Simulation summary

Task: estimate the PBE result for a neutral Zr vacancy (4-fold site) in HfZr3O8 (P-42m) (24-atom cell).
Answer: total spin moment per cell 4 Bohr magnetons and highest spin magnetic moment among all atomic sites 0.756 Bohr magnetons

Q: What does r²SCAN give for neutral V<sub>Hf</sub> (site 2 of 2) in tetragonal ordered Hf<sub>0.75</sub>Zr<sub>0.25</sub>O<sub>2</sub> (P-4m2) (48-site supercell)?
A: The total spin moment per cell is 4 Bohr magnetons and the highest spin magnetic moment among all atomic sites is 0.685 Bohr magnetons.

Task: estimate the PBEsol result for Sr substituting for Ba in Ba2LiOsO6 (Fm-3m) (25% Sr).
Answer: total spin moment per cell 0.000 Bohr magnetons and highest spin magnetic moment among all atomic sites 0.000 Bohr magnetons

Q: What does PBE give for a neutral Cs vacancy in Cs2FeCdC6N6 (Fm-3m) (32-atom cell)?
A: The total spin moment per cell is 1 Bohr magnetons and the highest spin magnetic moment among all atomic sites is 0.465 Bohr magnetons.

Q: What does PBE give for Sr substituting for Rb in RbKCl2 (P4/mmm) (25% Sr) (remark: doubtful)?
A: The total spin moment per cell is 0.125 Bohr magnetons and the highest spin magnetic moment among all atomic sites is 0.014 Bohr magnetons.

Task: estimate the PBEsol+D3 result for neutral V<sub>Cd</sub> (site 2 of 5) in rhombohedral ordered CdS<sub>0.6</sub>Se<sub>0.4</sub> (R3m) (30-site supercell) (remark: doubtful: the moment doesn't fit the electron count, so bands are partly filled on this k-mesh).
Answer: total spin moment per cell 0.641 Bohr magnetons and highest spin magnetic moment among all atomic sites 0.134 Bohr magnetons

Q: What does SCAN give for neutral V<sub>F</sub> in rhombohedral CrF<sub>3</sub> (R-3c) (32-site supercell)?
A: The total spin moment per cell is 25 Bohr magnetons and the highest spin magnetic moment among all atomic sites is 3.216 Bohr magnetons.

Task: estimate the PBEsol result for a neutral Cu vacancy in 2H-CuInO2 (P63/mmc) (32-atom cell) (remark: doubtful).
Answer: total spin moment per cell 0.352 Bohr magnetons and highest spin magnetic moment among all atomic sites 0.121 Bohr magnetons

Q: What does PBE+D3(BJ) give for a neutral N interstitial in LiNO3 (R-3c) (30-atom cell)?
A: The total spin moment per cell is 1 Bohr magnetons and the highest spin magnetic moment among all atomic sites is 0.317 Bohr magnetons.

Q: What does LDA give for neutral Mg<sub>W</sub> (4-fold site) in monoclinic CdMgW<sub>2</sub>O<sub>8</sub> (P2) (24-site supercell)?
A: The total spin moment per cell is 4 Bohr magnetons and the highest spin magnetic moment among all atomic sites is 0.884 Bohr magnetons.

Q: What does LDA give for neutral V<sub>N</sub> (site 1 of 3) in trigonal GaAl<sub>5</sub>N<sub>6</sub> (P31m) (36-site supercell) (remark: doubtful: the moment doesn't fit the electron count, so bands are partly filled on this k-mesh)?
A: The total spin moment per cell is 0.556 Bohr magnetons and the highest spin magnetic moment among all atomic sites is 0.136 Bohr magnetons.

Q: What does PBEsol+U give for a neutral H interstitial in NiO (R-3m) (28-atom cell)?
A: The total spin moment per cell is 1 Bohr magnetons and the highest spin magnetic moment among all atomic sites is 1.675 Bohr magnetons.

Q: What does PBEsol give for N<sub>O</sub> (next to 1 W) in tetragonal ordered W<sub>0.5</sub>Mo<sub>0.5</sub>O<sub>3</sub> (P4mm) (dopant: N, 4.17%) (remark: doubtful: the moment doesn't fit the electron count, so bands are partly filled on this k-mesh)?
A: The total spin moment per cell is 1.219 Bohr magnetons and the highest spin magnetic moment among all atomic sites is 0.717 Bohr magnetons.

Task: estimate the PBE result for N substituting for O (site 2 of 3) in TiSi3O8 (Immm) (1 in 24).
Answer: total spin moment per cell 1 Bohr magnetons and highest spin magnetic moment among all atomic sites 0.880 Bohr magnetons

Task: estimate the PBEsol result for a neutral Se-on-Ag antisite in chalcopyrite AgInSe2 (I-42d) (32-atom cell).
Answer: total spin moment per cell 1 Bohr magnetons and highest spin magnetic moment among all atomic sites 0.337 Bohr magnetons

Q: What does r2SCAN+rVV10 give for Bi<sub>Mo</sub> (site 3 of 4) in trigonal Mo<sub>4</sub>S<sub>5</sub>SeTe<sub>2</sub> (P3m1) (dopant: Bi, 25%) (remark: doubtful)?
A: The total spin moment per cell is 0.000 Bohr magnetons and the highest spin magnetic moment among all atomic sites is 0.000 Bohr magnetons.